Simulation summary

compound	system	functional	remark	result
initially clean Mo(100) surface with Cl at a coverage of 5.1 × 10¹⁴ cm⁻²	recoil ejection of MoCl from the surface, kick along the outward normal to the group MoCl as a whole with ligands that it shared with its neighbours, which has 9 Mo-Mo and 1 Cl-Mo bonds to the surface and whose Mo lies 2.12 Å below the highest atom, 0.79 nm² cell at 0 K	PBEsol on r²SCAN geometries	the same calculation in r2SCAN missed its lab check on differences between elements' cohesive energies	frozen-atom removal energy (to take neutral MoCl far away with every atom frozen) 8.89 eV
fluorinated α-Al2O3(0001) slab, 5.1 F nm⁻² terminal and 5.1 F nm⁻² bridging	recoil ejection of Al from the surface, kick along the outward normal to the Al atom, which has 5 Al-O and 1 Al-F bonds to the surface and lies 3.24 Å below the highest atom, 1.37 nm² cell at 0 K	r²SCAN+rVV10 on r²SCAN geometries	not checked against measurements	frozen-atom removal energy (to take neutral Al far away with every atom frozen) 16.86 eV
initially bare Ge(100), with buckled dimers (p(2×2)), then modified (added Br: 1.6 per nm²)	recoil ejection of Br from the surface, kick along the outward normal to the Br atom, which has 1 Br-Ge bond to the surface and is outermost, 1.28 nm² cell at 0 K	PBEsol on r²SCAN geometries	the same calculation in r2SCAN missed its lab check on differences between elements' cohesive energies	frozen-atom removal energy (to take neutral Br far away with every atom frozen) 3.45 eV
initially clean W(110) surface with H at a coverage of 28.3 × 10¹⁴ cm⁻²	recoil ejection of WH from the surface, kick along the outward normal to the group WH as a whole, which has 10 W-W and 4 W-H bonds to the surface and whose W lies 1.73 Å below the highest atom, 0.85 nm² cell at 0 K	r²SCAN+rVV10 on r²SCAN geometries	the same calculation in r2SCAN missed its lab check on differences between elements' cohesive energies	frozen-atom removal energy (to take neutral WH far away with every atom frozen) 10.58 eV
TiN(100) slab, bare before N was replaced by 2 O at 2.8 per nm²	recoil ejection of O from the surface, kick along the outward normal to the O atom, which has 1 O-Ti bond to the surface and is outermost, 0.71 nm² cell at 0 K	r²SCAN	not checked against measurements	frozen-atom removal energy (to take neutral O far away with every atom frozen) 7.45 eV
Si0.5Ge0.5(100)-(2×1), with one H on each dimer atom, then modified (added HF: 2.4 per nm²)	recoil ejection of SiH2 from the surface, kick along the outward normal to the group SiH2 as a whole, which has 2 Si-Ge bonds to the surface and whose Si lies 2.95 Å below the highest atom, 1.22 nm² cell at 0 K	r²SCAN	not checked against measurements	frozen-atom removal energy (to take neutral SiH2 far away with every atom frozen) 4.76 eV
fluorinated rutile GeO2(110), with 5.6 terminal F and 5.6 bridging F per nm²	recoil ejection of F from the surface, kick along the outward normal to the F atom, which has 1 F-Ge bond to the surface and is outermost, 1.07 nm² cell at 0 K	r²SCAN	not checked against measurements	frozen-atom removal energy (to take neutral F far away with every atom frozen) 4.95 eV
initially clean Al(111) surface with O at a coverage of 1.2 × 10¹⁴ cm⁻²	recoil ejection of Al from the surface, kick along the outward normal to the Al atom, which has 9 Al-Al and 1 Al-O bonds to the surface and lies 0.76 Å below the highest atom, 0.83 nm² cell at 0 K	r²SCAN	this method missed its lab check on differences between elements' cohesive energies	frozen-atom removal energy (to take neutral Al far away with every atom frozen) 4.95 eV
fluorinated (-111)-oriented surface of monoclinic-phase HfO2 with fluorine at 18.3 atoms per square nanometre	recoil ejection of HfF5 from the surface, kick along the outward normal to the group HfF5 as a whole with ligands that it shared with its neighbours, which has 3 Hf-O and 7 F-Hf bonds to the surface and whose Hf lies 1.78 Å below the highest atom, 1.31 nm² cell at 0 K	r²SCAN+rVV10 on r²SCAN geometries	not checked against measurements	frozen-atom removal energy (to take neutral HfF5 far away with every atom frozen) 20.03 eV
uncovered Nb(100) substrate	recoil ejection of Nb from the surface, kick along the outward normal to the Nb atom, which has 9 Nb-Nb bonds to the surface and is outermost, 0.87 nm² cell at 0 K	r²SCAN	this method missed its lab check on differences between elements' cohesive energies	frozen-atom removal energy (to take neutral Nb far away with every atom frozen) 6.94 eV
pristine Si(100) in the p(2×2) buckled-dimer reconstruction after an uptake of 3.4 HBr nm⁻²	recoil ejection of H from the surface, kick along the outward normal to the H atom, which has 1 H-Si bond to the surface and lies 0.62 Å below the highest atom, 1.18 nm² cell at 0 K	r²SCAN+rVV10 on r²SCAN geometries	the same calculation in r2SCAN missed its lab check on differences between elements' cohesive energies	frozen-atom removal energy (to take neutral H far away with every atom frozen) 3.53 eV
AlN(0001) fully capped at the top Al atoms by NH2 (three in four) and NH3 (one in four)	recoil ejection of NH2 from the surface, kick along the outward normal to the group NH2 as a whole, which has 1 N-Al bond to the surface and whose N lies 0.57 Å below the highest atom, 1.00 nm² cell at 0 K	PBEsol on r²SCAN geometries	not checked against measurements	frozen-atom removal energy (to take neutral NH2 far away with every atom frozen) 4.83 eV
GaN(0001) with an Cl to top-Ga ratio of 3:4	recoil ejection of GaCl from the surface, kick along the outward normal to the group GaCl as a whole with ligands that it shared with its neighbours, which has 3 Ga-N, 1 Ga-Cl and 1 Cl-Ga bonds to the surface and whose Ga lies 2.12 Å below the highest atom, 1.05 nm² cell at 0 K	r²SCAN+rVV10 on r²SCAN geometries	not checked against measurements	frozen-atom removal energy (to take neutral GaCl far away with every atom frozen) 8.11 eV
HCl-modified (6.9 nm⁻²) reconstructed a-Si3N4 surface with NH2 and NH	recoil ejection of SiCl2 from the surface, kick along the outward normal to the group SiCl2 as a whole, which has 2 Si-N bonds to the surface and whose Si lies 4.09 Å below the highest atom, 1.16 nm² cell at 0 K	HSE06 on r²SCAN geometries	not checked against measurements; a learned potential made the glass	frozen-atom removal energy (to take neutral SiCl2 far away with every atom frozen) 8.19 eV
α-cristobalite SiO2(101) with 4.9 single silanols per nm² after addition of 1.2 HF per nm²	recoil ejection of H2O from the surface, kick along the outward normal to the group H2O as a whole, which has no covalent bonds to the surface and whose H lies 0.12 Å below the highest atom, 1.63 nm² cell at 0 K	HSE06 on r²SCAN geometries	not checked against measurements	frozen-atom removal energy (to take neutral H2O far away with every atom frozen) 0.78 eV
monolayer of MoS2, then modified (S replaced by 2 O: 5.7 per nm²)	recoil ejection of SO2 from the surface, kick along the outward normal to the group SO2 as a whole, which has 2 S-O bonds to the surface and whose S lies 0.71 Å below the highest atom, 1.40 nm² cell at 0 K	r²SCAN+rVV10 on r²SCAN geometries	not checked against measurements	frozen-atom removal energy (to take neutral SO2 far away with every atom frozen) 4.27 eV
reconstructed bare β-Ga2O3(010)	recoil ejection of O from the surface, kick 50° from the outward normal at a random open azimuth to the O atom, which has 2 O-Ga bonds to the surface and is outermost, 1.37 nm² cell at 0 K	r²SCAN	not checked against measurements	frozen-atom removal energy (to take neutral O far away with every atom frozen) 6.33 eV
4H-SiC(0001), with one H on each top Si atom	recoil ejection of SiH from the surface, kick 50° from the outward normal at a random open azimuth to the group SiH as a whole, which has 3 Si-C bonds to the surface and whose Si lies 1.49 Å below the highest atom, 0.98 nm² cell at 0 K	RPBE on r²SCAN geometries	not checked against measurements	frozen-atom removal energy (to take neutral SiH far away with every atom frozen) 9.41 eV
initially clean Cu(111) surface with O at a coverage of 4.6 × 10¹⁴ cm⁻²	recoil ejection of CuO from the surface, kick along the outward normal to the group CuO as a whole with ligands that it shared with its neighbours, which has 9 Cu-Cu and 2 O-Cu bonds to the surface and whose Cu lies 1.10 Å below the highest atom, 0.66 nm² cell at 0 K	r²SCAN+rVV10 on r²SCAN geometries	the same calculation in r2SCAN missed its lab check on differences between elements' cohesive energies	frozen-atom removal energy (to take neutral CuO far away with every atom frozen) 6.72 eV
bare GaAs(110) + 3.0 Cl/nm²	recoil ejection of As from the surface, kick along the outward normal to the As atom, which has 2 As-Ga and 1 As-As bonds to the surface and lies 0.50 Å below the highest atom, 1.35 nm² cell at 0 K	RPBE on r²SCAN geometries	not checked against measurements	frozen-atom removal energy (to take neutral As far away with every atom frozen) 4.48 eV
bare SnO2(110) (rutile)	recoil ejection of Sn from the surface, kick along the outward normal to the Sn atom, which has 5 Sn-O bonds to the surface and lies 1.59 Å below the highest atom, 1.29 nm² cell at 0 K	r²SCAN+rVV10 on r²SCAN geometries	not checked against measurements	frozen-atom removal energy (to take neutral Sn far away with every atom frozen) 15.23 eV
non-crystalline InGaZnO4 with OH, rearranged, then with 6.9 bromine per nm² replacing OH	recoil ejection of InBr from the surface, kick along the outward normal to the group InBr as a whole, which has 3 In-O and 2 In-Br bonds to the surface and whose In lies 1.83 Å below the highest atom, 1.16 nm² cell at 0 K	PBEsol on r²SCAN geometries	not checked against measurements; a learned potential made the glass	frozen-atom removal energy (to take neutral InBr far away with every atom frozen) 6.29 eV